RPBE ΔSCF on r2SCAN+rVV10 geometries run on bare Ru(0001), surface Ru atom (bonded to 9 Ru, and to Si of the adsorbate; 0.1 Å below the adsorbate-free surface's top heavy atom) beside reacted Si2Cl6 (split into ClSi (on Ru), 3 × Cl (on Ru) and Cl2Si (on Ru)), coverage 0.99 per nm² (remark: its lab check passed, but had no case like this; other products may be lower) finished: core-level Ru 3d5/2 binding energy (from the Fermi level, calibrated to one measured line) = 279.61 eV, core-level Ru 3d5/2 binding-energy shift (relative to the substrate's own line) = -0.39 eV